Simulation summary

With DFT (PBE), we obtain for Pb2GeSn (P3m1) an average volume per atom of 36.0 Å³/atom.
With DFT-LDA, we obtain for MgHfBi2 (R-3m) an average volume per atom of 25.9 Å³/atom.
Calculations on Ga3AlN4 (P3m1) (-1% uniaxial strain along [0001]) with DFT (PBE) yield an average volume per atom of 11.4 Å³/atom.
With DFT (PBEsol), we obtain for WCoAl10 (R-3) an average volume per atom of 14.9 Å³/atom.
Calculations on Cd3F2Br4 (I4/mmm) with DFT (PBE) yield an average volume per atom of 31.6 Å³/atom.
Calculations on NbRu2IrO8 (Imm2) (at 5 GPa) with r2SCAN meta-GGA yield an average volume per atom of 10.7 Å³/atom.
With PET-MAD-S 1.6 (machine-learned potential), we obtain for Hf2VPtSi4 (Pm) an average volume per atom of 15.7 Å³/atom.
Calculations on TaNb5N6 (Imm2) (-1% uniaxial strain along [001]) with r2SCAN meta-GGA yield an average volume per atom of 10.8 Å³/atom.
Calculations on RbKAs2F12 (P-1) (+0.8% biaxial strain in the (001) plane) with DFT (PBEsol) yield an average volume per atom of 15.3 Å³/atom.
Calculations on HfSSe (C2/m) with r²SCAN+rVV10 yield an average volume per atom of 23.8 Å³/atom.
With SevenNet-0 (machine-learned potential), we obtain for FeNiSi2 (P2_1) (+2% uniaxial strain along [100]) an average volume per atom of 11.3 Å³/atom.
Calculations on ScInN2 (P4/mmm) with r2SCAN meta-GGA yield an average volume per atom of 12.1 Å³/atom.
Calculations on CdZnGeO4 (Imma) with DFT (PBEsol) yield an average volume per atom of 11.5 Å³/atom.
Calculations on Ge3N4 (P31c) (+3% biaxial strain in the (0001) plane) with PET-MAD-S 1.6 (machine-learned potential) yield an average volume per atom of 12.9 Å³/atom.
Calculations on Mn4Ni3Pd (Im-3m) (at 8 GPa) with CHGNet 0.3.0 (machine-learned potential) yield an average volume per atom of 12.4 Å³/atom.
Calculations on LuNbO4 (P-4m2) with DFT (PBE) yield an average volume per atom of 11.5 Å³/atom.